First-principles data

Formula; System; Functional; Remark; Core-level W 4f7/2 binding energy (from the Fermi level, calibrated to one measured line) [eV]; Core-level W 4f7/2 binding-energy shift (relative to the substrate's own line) [eV]
pristine W(110); "surface W atom (bonded to H and 10 W; level with the adsorbate-free surface's top heavy atom; one of 2 alike) beside the adsorbed product of the step C5H5* → C5H4* + H* (earlier: Cp is adsorbed alone), coverage 0.88 per nm²"; RPBE ΔSCF on r2SCAN+rVV10 geometries; "its lab check passed, but had no case like this; the product may have lower forms"; 31.20; -0.19